Task: estimate the PBE result for Ga3AlO6 (space group Cm) (under uniaxial strain of -3.6% in the [010] direction, other dimensions fixed) (remark: doubtful).
Answer: hole mass (harmonic mean over directions) 3.304 m_e

Task: estimate the LDA result for ZnCdO2 (space group P4/mmm) (+2.4% biaxial strain in the (100) plane) (remark: without LO-TO splitting).
Answer: highest zone-center phonon frequency 455 cm⁻¹

Q: What does PBEsol give for AuAg8In2Sb (space group Amm2) ((001) biaxial strain, ε = +1.6%)?
A: The volume is 19 Å³ per atom.

Task: estimate the PBEsol result for YGaAl4N6 (space group Cm).
Answer: volume 12 Å³ per atom